Simulation summary

NiAl in Pm-3m, step along [010] on the Al-ended (100) surface, unreconstructed, one layer high, from the vicinal (401) surface with terraces 11.4 Å wide, lowest-energy edge termination in PBEsol at midway chemical potentials, whose least coordinated atom is Al with 8 neighbours, with 0.5 fewer Al atoms per period than the crystal and its terraces would have by RPBE on rescaled PBEsol geometries (remark: the same calculation in r2SCAN+rVV10 missed its lab check; the unreconstructed terrace may be unstable against steps) → step formation energy per period at chemical potentials midway between the elemental limits -86 meV, E_step per unit length (μ midway between the pure-element limits) -29.7 meV/Å, formation energy per step period at the chemical potential of elemental nickel -409 meV, formation energy per step period at the chemical potential of elemental aluminum 236 meV